formula; symmetry; theory; electronic DOS in a window of about ±0.2 eV centered on the Fermi energy [states/eV per atom]
TaW5; Cmmm; rSCAN; 0.373